Computed values

BaCaTi2O6 (Amm2) by DFT-r2SCAN -> distance from Ba to its farthest first-shell neighbor 2.899 Å